DFT results

## Pb$_2$CdSnTe$_4$ in Imm2
DFT-PBEsol results
mean atomic volume: 31.3 Å³ per atom

## Y$_2$PdAg in Fm$\bar{3}$m
DFT-PBEsol results
formation energy per atom: -0.59 eV/atom

## BaSrCo4O8 in P-3, +3% uniaxial strain along [0001], other dimensions held
DFT-PBEsol results
average distance from each atom to its closest neighbor: 1.952 Å
distance from strontium to the closest atom in its first coordination shell: 2.541 Å
longest center-to-vertex distance in the Sr coordination polyhedron: 2.541 Å

## ScCoBC in Pm, Pm order with 33% unlike pairs
DFT (r2SCAN) results
mean atomic volume: 11.0 Å³ per atom